crystal & case & theory & remark & QCC C_Q for Zn-67 [MHz] \\
\hline
underdense amorphous InGaZnO$_4$ of density 5.53 g/cm³ & Zn atom (bonded to 4 O; 2.80 Å from the defect) at an O vacancy (charge 0; the missing O was bonded to 1 In, 1 Ga and 1 Zn; nearest metals Zn at 1.4 Å, Ga at 1.7 Å, In at 1.9 Å, Zn at 2.8 Å and Zn at 3.4 Å) & HSE06 on r2SCAN geometries & such values missed their lab check; a learned potential made the glass & -25.9 \\